First-principles data

## gaseous SnMe2Cl2, name: dichlorodimethyltin
binary-encounter-Bethe (BEB) theory on G0W0 levels//ωB97X-D3(BJ) results
remark: not checked against measurements
electron energy at which the ionization cross section peaks: 66 eV

## Co(CO)4 adsorbed on (100)-oriented CoSi with Co/Si termination after predeposition of 13.7 Si atoms/nm², surface cell area 1.17 nm²
optB88-vdW//rev-vdW-DF2 results
remark: the same calculation in rev-vdW-DF2 missed its lab check on clean surfaces; the surface itself rearranges
adsorbate binding energy (negative = attractive): -2.26 eV